Task: estimate the r2SCAN+D3(BJ)-ATM result for a two-dimensional (2D) nanosheet of platinum tantalum selenide (PtTa<sub>2</sub>Se<sub>6</sub>).
Answer: work function 5.10 eV

Q: What does PET-OMat-S (machine-learned potential) give for AgBS2 in R3c (remark: doubtful: it relaxed to a cell whose proportions differ from the given one's by over 8%)?
A: The C<sub>44</sub> is 4.99 GPa and the Poisson's ratio (Voigt–Reuss–Hill average) is 0.359.

Task: estimate the SevenNet-l3i5 (machine-learned potential) result for Re<sub>Al</sub> in trigonal aluminum boride (AlB<sub>2</sub>) in #164 (1-in-18 replacement).
Answer: ΔE<sub>sub</sub> 0.35 eV

Q: What does DFT-HSE06 give for Sn<sub>Zn</sub> in tetragonal Y<sub>4</sub>Au<sub>3</sub>Zn intermetallic in #123 (1-in-4 replacement)?
A: The ΔE<sub>sub</sub> is -0.73 eV.

Task: estimate the PET-OMat-S (machine-learned potential) result for V<sub>As</sub> (q = 0) in rhombohedral potassium sodium gold arsenide (KNa<sub>2</sub>Au<sub>3</sub>As<sub>2</sub>) in #166 (relative to the pure elements, supercell of 32 atoms).
Answer: energy of formation 1.51 eV

Task: estimate the DFT-HSE06 result for C substituting for O (next to 1 Ta) in Ba4CaTa3O12 in Im-3m (8.33% C).
Answer: mean density of states in a window of roughly ±0.4 eV centred on E<sub>F</sub> 0.131 states/eV per atom

Q: What does DFT-PBEsol give for tetragonal VPtGa intermetallic in #107?
A: The formation energy from the elements is -0.47 eV/atom.

Q: What does DFT-r2SCAN give for Nb2IrCo3 in P63/mmc?
A: The a is 4.770 Å, the length of lattice vector c is 8.073 Å, the density is 11.58 g/cm³, the avg. NN distance r<sub>NN</sub> is 2.497 Å and the shortest interatomic distance is 2.328 Å.